First-principles data

[r2SCAN+rVV10] K₂CaHgCl₆ in R3: electron mass (in the ab plane) = 0.86 m_e, electron mass (along c) = 0.71 m_e